Simulation summary

crystal & system & method & remark & Bader charge of the In atom [e] & total Bader charge of the ligands [e] & outward displacement of the In atom [Å] & length of the In atom's shortest bond to the surface [Å] & number of the In atom's remaining bonds to the surface \\
\hline
InF3(01-12) & top In atom (originally bonded to 6 F) carrying 2 tfac (the surface has 2 F fewer; tfac = trifluoroacetylacetonate), 1.17 nm² cell & r²SCAN+rVV10 & a state may be metastable & 2.20 & -1.30 & 0.19 & 2.07 & 4 \\